At the HSE06//r2SCAN+rVV10 level, the removal of one surface atom as GeBr4(g) on partially Br-substituted Ge(100)-(2×1):H (one H per dimer atom, 4.7 H nm⁻² exchanged for Br) (simulation cell with a 1.28 nm² cross-section parallel to the surface) (remark: not checked against measurements; an upper bound) shows a removal energy (at the easiest site found, with any ligands taken from the surface) of 4.37 eV.